First-principles data

MnGeCl4 (C2/m, No. 12), two-dimensional structure, 1L
functional: MS0
maximum spin magnetic moment on a single atom: 4.555 μB